Formula	Case	Functional	Remark	Result
Na as an interstitial at the interface of SiO2 on Si(110), graded model	0.8×10¹⁴ per cm²	r2SCAN	an idealized interface; this method failed its lab check	segregation energy (from the interior of Si) -2.52 eV
Sn-ended CaSnO₃ (010) with an Ag (111) overlayer	-	r2SCAN+rVV10	-	spacing 2.07 Å
TiSi (001) with a Cu (111) overlayer	-	r2SCAN+rVV10	this method failed its lab check	work of separation 2.96 J/m²; work of adhesion (at most twice the metal's surface energy) 2.96 J/m²; contact angle 54 degrees
Al(001)/Si(001) interface with Ga on the Si site	incorporated dose: 0.42x10^14 at/cm2	r2SCAN	another sort of site lies lower; the contact is strongly strained; an idealized interface; this method failed its lab check	segregation energy (from the interior of Si) -0.73 eV
Ti/H-terminated diamond (110) Schottky contact	-	r2SCAN	-	interface energy 1.27 J/m²
Sn substituting for Ga or In at the In₀.₅Ga₀.₅P/GaAs(001) interface	incorporated dose: 1.56x10^14 at/cm2	r2SCAN	-	segregation energy (from the interior of GaAs) -0.07 eV; segregation energy (from the interior of In0.5Ga0.5P) -0.09 eV; partition energy (inside In0.5Ga0.5P less inside GaAs) 0.02 eV
Ag₃In/AlN (101̄0) Schottky contact	-	r2SCAN	-	interface energy 1.84 J/m²
tetragonal CdGeAs₂ (110)/tetragonal AgAlSe₂ (110) interface	-	r2SCAN+rVV10 with dielectric-dependent hybrid r2SCAN band edges	not checked against measurements	valence offset (film less substrate) 1.23 eV; conduction offset (film less substrate) -1.09 eV
tetragonal InGaAs₂ (100) [zincblende (110)]/chalcopyrite CuAlTe₂ (110) interface	-	r2SCAN+rVV10 with HSE06 band edges	not checked against measurements	valence offset (film less substrate) 0.14 eV; conduction offset (film less substrate) -1.41 eV
film of TiSi₂ (010) (Fddd) on orthorhombic Ag₂SO₄ (111)	-	r2SCAN+rVV10 with HSE06 band edges	this method failed a lab check: a barrier's change between two metals on one substrate	electron barrier 0.56 eV; hole barrier 2.60 eV
monoclinic CuNbO₃ (110)/scheelite-type ZrGeO₄ (112)	-	r2SCAN+rVV10	-	work of separation 1.79 J/m²; shortest distance across 1.75 Å; interface dipole -0.14 eV
hexagonal ZrNi₃ (101̄0)/tetragonal InGaP₂ (100) [zincblende (110)]	-	r2SCAN+rVV10	this method failed a lab check: work of separation	work of separation 2.81 J/m²
spinel MgIn₂S₄ (100)/triclinic HfZrO₄ (001) [baddeleyite (001)] interface	-	r2SCAN+rVV10 with HSE06 band edges	-	valence offset (film less substrate) 0.90 eV; conduction offset (film less substrate) -1.74 eV
cubic CdTe (100)/orthorhombic Te₂SO₇ (010) interface	-	r2SCAN+rVV10 with HSE06 band edges	-	valence offset (film less substrate) 4.25 eV; conduction offset (film less substrate) 0.72 eV
monolayer SnS₂ stacked on monolayer SbI₃	-	r2SCAN+rVV10	-	binding energy 10.45 meV/Å²; spacing 3.608 Å; interface dipole 0.04 eV
tetragonal TiAlN₂ (110) [rock salt (100)]/orthorhombic Sr₂Si (001)	-	r2SCAN+rVV10	this method failed a lab check: work of separation	work of separation 0.89 J/m²
cubic InP (110)/tetragonal InGaP₂ (112) [zincblende (110)] interface, coincidence cell 2	-	r2SCAN+rVV10 with dielectric-dependent hybrid r2SCAN band edges	not checked against measurements	valence offset (film less substrate) 0.02 eV; conduction offset (film less substrate) -0.34 eV
monolayer Mo₀.₅W₀.₅S₂ stacked on monolayer WTe₂	-	r2SCAN+rVV10 with HSE06 band edges	-	electron barrier from the lower sheet into the upper -0.365 eV
monolayer SiH stacked on monolayer HfNCl	-	r2SCAN+rVV10	-	binding energy 8.34 meV/Å²; spacing 2.664 Å; interface dipole 0.037 eV
crystalline Zr₃Lu on ZrO₂, with 4.5 interfacial O atoms per nm²	-	r2SCAN	a learned potential made the glass; this method failed its lab check	effective work function 3.386 eV
YF₃ (010) with a Sc (0001) overlayer	-	r2SCAN+rVV10 with HSE06 band edges	-	electron barrier 2.70 eV
ScPd/CdS (0001) Schottky contact	-	r2SCAN	-	interface energy -1.08 J/m²
β-Ga2O3/β-Al1.25In0.25Ga0.5O3 on β-Al1.25In0.25Ga0.5O3(001)	-	a dielectric-dependent hybrid + spin-orbit coupling	this method failed a lab check: barrier for holes	hole barrier from the first layer into the second 0.197 eV
C15 HfMo₂ (100)/tetragonal Ca₄Sb₂O (001)	-	r2SCAN+rVV10	this method failed a lab check: work of separation	work of separation 1.61 J/m²